[r2SCAN+rVV10] one C atom on free-standing graphene with a divacancy rebuilt as three pentagons and three heptagons, activated complex for permeation (remark: bonds of the sheet break open; may not be converged; changing places with one of the sheet's atoms may be far easier): deformation energy of the sheet = 3.73 eV